Calculated properties

formula & space group & system & functional & remark & result & experiment \\
\hline
zinc blende InP & F-43m & - & WC & - & reciprocal of the direction-averaged inverse hole effective mass 0.110 m_e & hole mass = 0.56 m_e (300 K) \\
zinc blende CdTe & - & +1.5% biaxial strain in the (001) plane, other dimensions held & DFT-PBEsol & - & reciprocal of the direction-averaged inverse hole effective mass 0.120 m_e; strain energy 4.004 meV/atom; average in-plane stress (tensile positive) 1.252 GPa & unstrained CdTe (zincblende, F-43m): hole mass = 0.63 m_e (300 K) \\
ceria (CeO2) & Fm-3m & +1.5% biaxial strain in the (001) plane, other dimensions held & MS2 & doubtful & reciprocal of the direction-averaged inverse hole effective mass 1.460 m_e & - \\
wurtzite ZnTe & - & at 1.5 GPa & DFT (LDA) & - & reciprocal of the direction-averaged inverse hole effective mass 0.218 m_e & ZnTe (zincblende, F-43m) at ambient pressure: hole mass = 0.65 m_e \\